According to PBE+D3(BJ), In₄SbBi₃ (space group Pmma) (ordered, space group Pmma, 50% unlike pairs) has a total energy minus that of the Pmma configuration in which 25% of pairs are unlike of 0.561 meV/atom.